{"compound": "InPd2Se3", "space_group": "P-3m1, trigonal", "method": "r²SCAN+rVV10", "average volume per atom [Å3/atom]": 20.7}
{"compound": "magnesium indium selenide", "space_group": "R-3m, rhombohedral", "method": "r2SCAN", "static k value": 9.9}
{"compound": "Mo2NaP4H", "space_group": "P2_1/m, monoclinic", "method": "r²SCAN+rVV10", "net spin moment [μ_B/atom]": 0.00}
{"compound": "ZnThN2", "space_group": "P63/mmc", "system": "temperature: 300", "method": "r2SCAN", "LTC in the direction of easiest heat flow at 300 K from the phonon Boltzmann equation at the r2SCAN level [W/m·K]": 20.31, "κ_lat along the lowest-conductivity axis (T = 300 K, BTE, r²SCAN) [W/m·K]": 19.43, "lattice thermal conductivity anisotropy ratio κ_max/κ_min at 300 K (BTE, r2SCAN)": 1.05, "κL (avg., isotopically pure, 300 K, r2SCAN-BTE) [W/m·K]": 20.12, "average relative linewidth ⟨Γ/ω⟩ at 300 K from the r2SCAN phonon Boltzmann equation [%]": 1.7, "coherence fraction κC/(κP + κC) at 300 K from r2SCAN BTE calculations [%]": 1}
{"compound": "AlNaCs2Sb2", "space_group": "Ibam, orthorhombic", "method": "r²SCAN+rVV10", "calculated E_gap [eV]": 1.47}
{"compound": "antimony sulfoiodide", "space_group": "Pnma, orthorhombic", "method": "an optimally tuned hybrid (PBE-based, with a spin-orbit correction)", "calculated band gap indirectness (E_dir − Eg) from the optimally tuned hybrid [eV]": 0.17}
{"compound": "BaPdIn2", "space_group": "Cmcm", "method": "r2SCAN", "calculated E_gap [eV]": 0.00}
{"compound": "gallium phosphate", "space_group": "I-4, tetragonal", "measured": "GaPO4 (trigonal, P3121): formation enthalpy -1413 kJ/mol", "method": "r²SCAN+rVV10", "formation enthalpy [eV/atom]": -2.33}
{"compound": "AlB2-type lutetium disilicide", "method": "r²SCAN+rVV10, from the optical spectrum", "plasma frequency of the Drude term [eV]": 7.37}
{"compound": "ordered InI0.5Br0.5", "space_group": "Pmmn, orthorhombic", "method": "r2SCAN", "average volume per atom [Å3/atom]": 35.2}
{"compound": "Na4Zr3S14", "space_group": "C2/c", "method": "HSE06", "calculated min. direct gap [eV]": 2.43}
{"compound": "NbBr2F", "space_group": "C2/m, monoclinic", "method": "rev-vdW-DF2", "average volume per atom [Å3/atom]": 23.7}
{"compound": "K2PtCl6-type rubidium hafnium chloride", "method": "HSE06", "calculated min. direct gap [eV]": 5.41}
{"compound": "Y2CS", "space_group": "R-3m, rhombohedral", "method": "QSGW", "calculated E_gap [eV]": 0.71}
{"compound": "Nb3YLa2O12", "space_group": "C2/c, monoclinic", "method": "HSE06", "calculated E_gap [eV]": 5.30}
{"compound": "LuY2IrI3", "space_group": "P21/m", "method": "r²SCAN+rVV10", "theoretical density [g/cc]": 7.00, "signed distance to the hull of all other phases (positive above) [meV per atom]": 35, "atomization energy per atom [eV/atom]": 4.89, "DOS at EF [per eV per atom]": 0.34}
{"compound": "Cu2BaSb2", "space_group": "I4/mmm, tetragonal", "method": "r2SCAN", "minimum optical phonon frequency at q = 0 [cm-1]": -67, "frequency of the highest optical mode at q = 0 neglecting LO–TO splitting [cm-1]": 161}
{"compound": "Ni2SrKP2", "space_group": "P-3m1, trigonal", "method": "r2SCAN", "remark": "the magnetic order is undecided", "net spin moment [μ_B/atom]": 0.17}
{"compound": "Ga2PbO4", "space_group": "Ama2, orthorhombic", "method": "r2SCAN", "conduction-band density of states effective mass [m_0]": 2.50, "minimum directional electron effective mass [m_0]": 0.76, "electron effective mass in the heaviest direction [m_0]": 9.57, "energy separation to the next conduction band at the CBM [eV]": 1.36, "m*_DOS,h [m_0]": 7.28, "smallest principal effective mass of holes [m_0]": 1.21}
{"compound": "BaRa2I3F3", "space_group": "P4/nmm, tetragonal", "method": "r2SCAN", "theoretical density [g/cc]": 6.17, "signed distance to the hull of all other phases (positive above) [meV per atom]": 2, "atomization energy per atom [eV/atom]": 4.42}
{"compound": "Pb3BaF12", "space_group": "Cm, monoclinic", "method": "r²SCAN+rVV10", "average volume per atom [Å3/atom]": 13.9}
{"compound": "PtLaGe", "space_group": "I4_1md, tetragonal", "method": "r2SCAN", "ρ(300 K) for 8 nm × 8 nm wire from r2SCAN [μΩ·cm]": 134.0}
{"compound": "BaAlH5", "space_group": "Pna21", "method": "G₀W₀@r²SCAN (with r²SCAN's spin-orbit coupling added)", "calculated spin-orbit-corrected G0W0 minimum direct gap [eV]": 4.86, "calculated difference between the direct and fundamental band gaps (G0W0+SOC) [eV]": 0.18}
{"compound": "Be3NiCo", "space_group": "P2/m, monoclinic", "method": "r2SCAN", "formation enthalpy [eV/atom]": -0.29}